Measurements on Ca3 N2 (Ia-3) find a density of 2.63 g/cm³ (given as specific gravity). r²SCAN predicts that rhombohedral Ca3 N2 [R-3c] has a mass per unit volume of 2.73 g/cm³, an E_hull (compound itself excluded from the hull) of 17 meV/atom and an energy of cohesion of 4.11 eV atom⁻¹.
r²SCAN gives Ni2Pd5Al8 [R-3m] a ΔHf of -0.77 eV atom⁻¹.
r²SCAN predicts that half-Heusler LiZnSb has a shear elastic modulus of 36 GPa and a Young's modulus of 87 GPa.
r²SCAN predicts that trigonal Hf1 N3 Y2 [P-3m1] has a ΔHf of -1.97 eV atom⁻¹.
In experiments on CuGaSe2 (I-42d), the density is 5.56 g/cm³ (chalcopyrite) and the cohesive energy is 3.456 eV per atom (mass spectrometry). r²SCAN gives chalcopyrite CuGaSe2 a mass per unit volume of 5.55 g/cm³, an E_hull (compound itself excluded from the hull) of -43 meV/atom and an energy of cohesion of 3.52 eV atom⁻¹.
HSE06 without dispersion (on r2SCAN+U+rVV10's structures) gives trigonal Co2 H3 O7 Re1 [P-3] (scheme: MBD-FI, parts: layers) an exfoliation energy E_exf at the HSE06 level with no vdW term of -1.9 meV/Å^2.
BEEF-vdW gives Ca2NiCuAs2 [P-6m2] a volume of 20.4 Å³/atom.
HSE06 predicts that orthorhombic Ga1 H1 S1 Si1 [Pnma] has a hole Fermi surface complexity factor (HSE06) of 1.3, a smallest principal hole effective mass (HSE06) of 0.39 m₀, a maximum effective mass of holes over all directions with the HSE06 hybrid functional of 1.28 m₀, a min[E_VB1(k) − E_VB2(k)] for the top two valence bands near the VBM (HSE06) of 0.15 eV, an assured p-type complexity factor at the HSE06 level of 1.3 and an assured m*_DOS,h (HSE06) of 0.85 m₀.